| Crystal | Case | Method | Remark | Result |
|---|---|---|---|---|
| Si_2Ge≡Ge• dangling bond with added F, near the SiO2/relaxed Si0.5Ge0.5(001) interface | located in Si0.5Ge0.5, interface 1 at a distance of 1.4 Å | hybrid DFT (HSE06) | one site in one model; the site was built around H, so may be tight; a lower structure may be missing; not checked against measurements | E_b(F) at constant q = 0 (vs. free F atom, E_b > 0 means bound) 4.52 eV; binding energy relative to an isolated F atom (positive if bound) with the Fermi level at the valence band maximum of Si0.5Ge0.5 4.48 eV; binding energy relative to an isolated F atom with the Fermi level at midgap of Si0.5Ge0.5 (positive = bound) 4.52 eV; E_b vs. free F atom (E_F = E_c of Si0.5Ge0.5, > 0 if bound) 4.20 eV |
| (V_N + F) near the interface of GaN(0001) with overlying Al2O3 | 0.9 Å deep in GaN, interface 2, N-face (000-1) GaN/Al2O3 | HISS | one site in one model; not checked against measurements | E_b(F) at constant q = +2 (vs. free F atom, E_b > 0 means bound) 6.51 eV; E_b(F) at constant q = +1 (vs. free F atom, E_b > 0 means bound) 3.89 eV; E_b(F) at constant q = 0 (vs. free F atom, E_b > 0 means bound) 5.13 eV; binding energy relative to an isolated F atom with the Fermi level at midgap of GaN (positive = bound) 5.62 eV; E_b vs. free F atom (E_F = E_c of GaN, > 0 if bound) 5.13 eV |